Calculated properties

Calculations on potassium germanium iodide (Pna2_1) with r2SCAN+rVV10 (remark: without LO-TO splitting) yield a highest-frequency Γ mode without LO–TO splitting of 173 cm-1. Calculations on K2NbO4H (Cm) with r2SCAN meta-GGA yield an atomic volume of 13.5 Å³/atom. Calculations on the cesium silver aluminum iodide Cs2AgAlI6 (Fm-3m) with r2SCAN+rVV10 yield a net spin moment of 0.00 Bohr magnetons per atom. Calculations on KInO4H4 (C2) with r2SCAN meta-GGA yield a total (electronic + ionic) dielectric constant of 9.5.